With ωB97M-V//r2SCAN+rVV10, we obtain for MoOCl4 adsorbed on amorphous SiO2 with 2.1 OSiMe3 and 2.1 OH per nm² (coverage 0.69 per nm², intact) (remark: not checked against measurements; one small patch, and a learned potential made the glass; the surface is metastable, as it has a lower form) an adsorption energy E_ads (negative = exothermic) of -0.65 eV.